Computed values

GeTe (R3m), cleavage along the (0001) plane, polar rhombohedral structure, cut between atomic planes 2.24 Å apart, with Ge outermost on one side and Te on the other
functional: r2SCAN
remark: not checked against measurements
peak traction (in rigid separation): 2.63 GPa
opening at the peak traction: 0.6 Å